Hf-substituted perovskite SrTiO3 (1 Hf on Ti sites per 4 formula units), P4 structure, (001) film constrained to the LaNiO3 lattice by HSE06 on r2SCAN+rVV10 geometries (remark: not checked against measurements; for one orientation of the dopants) => calculated E_gap 3.83 eV
polar o-phase of ZrO2 (Pca2₁), biaxial strain +1% in the (001) film plane, domain-wall-free polarization switching through the t-phase by HSE06 on r2SCAN+rVV10 geometries => calculated E_gap (at the transition state) 5.84 eV
orthorhombic antipolar ZrO2 (space group No. 61, Pbca) containing magnesium on 3.12% of its cation sites and charge-balancing oxygen vacancies on 1.56% of its O sites, lattice-matched to the polar phase's (001) plane under -1% biaxial strain, own minimum-energy orientation, cation disorder from a single Zr31MgO63 SQS by HSE06 on r2SCAN+rVV10 geometries (remark: not checked against measurements) => calculated E_gap (counting any defect levels) 5.22 eV
P42/nmc HfO2 in which cerium atoms grouped on neighbouring sites replace 12.5% of the host cations, fully relaxed Hf28Ce4O64 supercell by HSE06 (remark: not checked against measurements; the tetragonal cell is distorted, and is tetragonal only on average) => calculated E_gap (counting any defect levels) 4.05 eV